1. clean ruthenium (0001) versus OH-terminated amorphous HfO2 (6.7 OH/nm²), initial uptake of (cyclopentadienyl)tris(dimethylamido)hafnium after the inhibitor butanal (100 Pa; a full layer wherever it stays), precursor at 10 Pa: transition-state theory on rev-vdW-DF2//r2SCAN+rVV10 (no better than guessing on published processes) (remark: this method missed its lab check on sticking probabilities; first steps on ideal surfaces, not a film's selectivity; one patch of a glass that a learned potential made; this approach missed its lab check on selectivity; uptake on HfO2 is rough; uptake on Ru(0001) may be too high) log10 of the uptake rate on Ru(0001) over that on HfO2 (150 °C) -16.3, log10 of the uptake rate on Ru(0001) over that on HfO2 (250 °C) -15.3, log10 of the uptake rate on Ru(0001) over that on HfO2 (350 °C) -14.2